First-principles data

With HSE06, we obtain for Pt2AuAl (space group P4/mmm, tetragonal) a near-Fermi-level density of states (DOS, window half-width ≈ 0.2 eV) of 0.115 states/eV per atom, an arithmetic mean of the Voigt and Reuss shear moduli of 86.86 GPa, an E_VRH of 229.4 GPa, a stiffness matrix element C11 of 300.9 GPa, a stiffness matrix element C12 of 146.2 GPa and a stiffness matrix element C13 of 181.9 GPa.